At the r2SCAN with HSE06's shift level, amorphous indium-selenium-sulfur (8 at.% In, 80 at.% Se and 12 at.% S) (remark: a learned potential made the glass; this method failed a lab check: Tauc gap, between like materials) shows a calculated Tauc gap of 1.390 eV. At the r2SCAN with HSE06's shift level, a-Hf-Ba-W-O (cation ratio Hf:Ba:W = 61:27:12) (remark: a learned potential made the glass) shows a calculated Tauc gap of 4.529 eV and a real part of the refractive index at 633 nm of 1.944. According to r2SCAN with HSE06's shift, a-Al-Hf-Ta-O (cation ratio Al:Hf:Ta = 65:30:5) (remark: a learned potential made the glass) has a calculated Tauc gap of 5.448 eV and a real part of the refractive index at 633 nm of 1.861. At the r2SCAN with HSE06's shift level, a-Si₃₀.₆Zr₅.₈O₄₅.₂N₁₈.₄ (remark: a learned potential made the glass) shows a calculated Tauc gap of 3.994 eV and a real part of the refractive index at 633 nm of 1.767. According to r2SCAN with HSE06's shift, a-Si-Y-O (cation ratio Si:Y = 68:32) (remark: a learned potential made the glass) has a calculated Tauc gap of 6.549 eV and a real part of the refractive index at 633 nm of 1.659. At the r2SCAN with HSE06's shift level, a-Si-Sr-O (cation ratio Si:Sr = 70:30) (remark: a learned potential made the glass) shows a calculated Tauc gap of 6.181 eV and a real part of the refractive index at 633 nm of 1.572. According to r2SCAN with HSE06's shift, amorphous Si54Al26B20 oxynitride with 35% N (remark: a learned potential made the glass) has a calculated Tauc gap of 5.219 eV and a real part of the refractive index at 633 nm of 1.702. According to r2SCAN with HSE06's shift, amorphous germanium-tellurium-sulfur (40 at.% Ge, 39 at.% Te and 21 at.% S) (remark: a learned potential made the glass; this method failed a lab check: Tauc gap, between like materials) has a calculated Tauc gap of 0.617 eV.